{"formula": "gallium nitride", "case": "cadmium–gallium defect pair (Cd_Ga–Ga_i), charge state +2", "xc": "DFT-r2SCAN", "average net Bader charge of 2 gallium atoms at a distance of 3.2 Å from the defect centre [e]": 1.61, "average net Bader charge of 2 gallium atoms at a distance of 3.4 Å from the defect centre [e]": 1.59, "average net Bader charge of 2 nitrogen atoms at a distance of 3.5 Å from the defect centre [e]": -1.61, "Bader charge of one Ga atom 3.6 Å from the defect center [e]": 1.60}
{"formula": "molybdenum mononitride", "sg": "Pnma, #62", "case": "gallium-on-molybdenum substitution (Ga_Mo)", "xc": "DFT-r2SCAN", "net Bader charge of gallium [e]": 1.66, "local magnetic moment on Ga [Bohr magnetons]": 0, "relaxation volume ΔV_rel [Å^3]": -0.5, "nearest Ga–N separation [Å]": 2.08}
{"formula": "interstitial Ga in OH-containing a-SiO2 at one OH group per six Si", "case": "+1 charge state, average over supercells", "xc": "DFT-r2SCAN", "remark": "the glass is a bond-switching model", "Bader charge of Ga at the transition state of migration [e]": 0.95, "M_tot (migration transition state) [Bohr magnetons]": 0.0, "nearest-neighbor distance of Ga at the transition state of migration [Å]": 2.07, "E_strain of the glass (transition state of migration) [eV]": 1.94}
{"formula": "gallium phosphide", "case": "cadmium–sulfur defect pair (Cd_Ga–S_P), charge state 0", "xc": "DFT-r2SCAN", "average net Bader charge of 3 gallium atoms at a distance of 3.0 Å from the defect centre [e]": 0.87, "average net Bader charge of 3 phosphorus atoms at a distance of 3.1 Å from the defect centre [e]": -0.80, "average net Bader charge of 2 phosphorus atoms at a distance of 4.0 Å from the defect centre [e]": -0.80, "average net Bader charge of 3 phosphorus atoms at a distance of 4.8 Å from the defect centre [e]": -0.80, "average net Bader charge of 3 gallium atoms at a distance of 4.9 Å from the defect centre [e]": 0.80}
{"formula": "β-Ga2O3", "sg": "C2/m", "case": "Li on Ga's site next to a vacancy of O, charge -2, on the O site with 3 Ga at 1.84 to 1.94 Å and the Ga site with 6 O at 1.94 to 2.07 Å, atom: Ga with 3 O at 1.90 to 1.95 Å and 1 Ga at 2.46 Å, 1.6 Å from the defect", "xc": "DFT-r2SCAN", "remark": "the vacancy's electrons may be shared out unevenly", "ground-state partial charge on gallium from Bader analysis [e]": 1.30, "Δq_Bader(Ga) relative to the pristine bulk [e]": -0.61}
{"formula": "Ga_Ti substitutional defect in amorphous TiN", "case": "arithmetic mean over sites", "xc": "DFT-r2SCAN", "remark": "a learned potential made the glass", "Ga Bader charge [e]": 1.31, "atomic volume of Ga from Bader analysis [Å^3]": 10.7, "Ga magnetic moment [Bohr magnetons]": 0, "nearest-neighbour distance from Ga [Å]": 1.98}
{"formula": "bare, unpassivated (-111) surface of the monoclinic polymorph of HfO2", "case": "Ga atom (in C4H10Ga; bonded to 2 C, and to 2 O of the surface) of the adsorbed product of the step GaEt3 → GaEt2* + Et*, adsorbed at an areal density of 0.76/nm²", "xc": "r2SCAN on r2SCAN+rVV10 geometries", "remark": "the product may have lower forms", "initial-state Bader charge of Ga (no core hole) [e]": 1.44, "Bader charge on core-ionised Ga, counting the hole's positive charge [e]": 1.74, "increase in the adsorbate's Bader electron population with the core hole (an overestimate of the charge transfer)": 0.25}
{"formula": "clean amorphous InGaZnO4", "case": "surface Ga atom (bonded to 3 O, and to N of the adsorbate; 1.1 Å below the adsorbate-free surface's top heavy atom) beside the adsorbed product of the step Hf(NMe2)3* → Hf(NMe2)2* + NMe2* (earlier: Hf(NMe2)4 dissociates at its bond to NMe2), adsorbed at an areal density of 0.86/nm²", "xc": "r2SCAN on r2SCAN+rVV10 geometries", "remark": "one small patch, and a learned potential made the glass; the product may have lower forms", "initial-state Bader charge of Ga (no core hole) [e]": 1.83, "Bader charge on core-ionised Ga, counting the hole's positive charge [e]": 2.19}
{"formula": "CuAu-type In0.5Ga0.5As", "case": "gold-on-gallium substitution (Au_Ga), In and Ga in alternate (001) planes (the real alloy is mostly random), charge 0, atom: Ga with 4 As at 2.43 to 2.49 Å, 4.3 Å from the defect", "xc": "DFT-r2SCAN", "ground-state partial charge on gallium from Bader analysis [e]": 0.67, "Δq_Bader(Ga) relative to the pristine bulk [e]": -0.01}
{"formula": "interstitial Ga in amorphous Ni50Zr50", "case": "optimized from starting points in the largest free-volume pockets, avg. over sites", "xc": "DFT-r2SCAN", "remark": "a learned potential made the glass", "q_Bader(Ga) at the energy minimum [e]": -0.74, "V_Bader(Ga) at the energy minimum [Å^3]": 17.9, "magnetic moment of Ga at its equilibrium site [Bohr magnetons]": 0, "distance from Ga to its nearest neighbor at rest [Å]": 2.36}
{"formula": "α-cristobalite SiO2(101) surface with 4.9 single silanol groups per nm²", "case": "Ga atom (bonded to 2 C and Cl, and to O of the surface) of intact adsorbed GaMe2Cl, adsorbed at an areal density of 0.61/nm²", "xc": "r2SCAN on r2SCAN+rVV10 geometries", "initial-state Bader charge of Ga (no core hole) [e]": 1.40, "Bader charge on core-ionised Ga, counting the hole's positive charge [e]": 1.69, "increase in the adsorbate's Bader electron population with the core hole (an overestimate of the charge transfer)": 0.12}